{"formula": "manganese iron silicide Mn3FeSi4", "sg": "#146", "xc": "r2SCAN", "elastic constant (C11) [GPa]": 332, "elastic constant (C12) [GPa]": 111, "elastic constant (C13) [GPa]": 122, "elastic constant (C33) [GPa]": 343, "elastic constant (C44) [GPa]": 120, "elastic constant (C14) [GPa]": 16.7}
{"formula": "LiDyO2", "sg": "P21/c", "xc": "r2SCAN", "elastic constant (C11) [GPa]": 155, "elastic constant (C12) [GPa]": 82.5, "elastic constant (C13) [GPa]": 92.6, "elastic constant (C22) [GPa]": 203, "elastic constant (C23) [GPa]": 99.6, "elastic constant (C33) [GPa]": 198}
{"formula": "lanthanum manganese aluminum sulfide La3MnAlS7", "sg": "#173", "xc": "r2SCAN", "elastic constant (C11) [GPa]": 111, "elastic constant (C12) [GPa]": 38.0, "elastic constant (C13) [GPa]": 47.9, "elastic constant (C33) [GPa]": 68.9, "elastic constant (C44) [GPa]": 36.5}
{"formula": "Mg-Cu compound Mg2Cu", "sg": "#140", "xc": "r2SCAN", "elastic constant (C11) [GPa]": 82.7, "elastic constant (C12) [GPa]": 64.5, "elastic constant (C13) [GPa]": 35.0, "elastic constant (C33) [GPa]": 110, "elastic constant (C44) [GPa]": 33.7, "elastic constant (C66) [GPa]": 42.6}